r2SCAN+rVV10 predicts that Si substituting for N (site 2 of 2) in BN (P-6m2) (1 in 18) has a net spin magnetization integrated over the cell of 1 μB and a highest spin moment of any atom of 0.273 μB. PW91 gives a Br_S center in WMoSTe3 (P3m1) (under +2.4% of biaxial strain in the (0001) plane (on the ordered crystal's own axes), 1 in 4) (remark: doubtful) a net spin magnetization integrated over the cell of 0.004 μB and a highest spin moment of any atom of 0.002 μB. HSE06@PBE predicts that a neutral Cl vacancy (site 2 of 2) in K5Cl4I (C2/m) (30-atom cell) (remark: doubtful) has a net spin magnetization integrated over the cell of 0.970 μB. PBE gives a S_Cl center in FePCl (Pmn21) (25% S) a net spin magnetization integrated over the cell of 1 μB and a highest spin moment of any atom of 0.579 μB. PBE predicts that a S_N center (5-fold site) in Mg3VN3 (Cmcm) (1 in 12) has a net spin magnetization integrated over the cell of 0.975 μB and a highest spin moment of any atom of 0.907 μB. WC predicts that a neutral In vacancy in InGaP2 (P3m1) (36-atom cell) (remark: doubtful) has a net spin magnetization integrated over the cell of 0.249 μB and a highest spin moment of any atom of 0.045 μB. PBE gives a neutral V_Cd center in MgCdSn2O6 (R3) (40-atom cell) a net spin magnetization integrated over the cell of 1.998 μB and a highest spin moment of any atom of 0.281 μB. r2SCAN+D3(BJ) predicts that a Si_Sb center (3-fold site) in Sb2SSeI2 (Pmn21) (1 in 8) has a net spin magnetization integrated over the cell of 1 μB and a highest spin moment of any atom of 0.249 μB.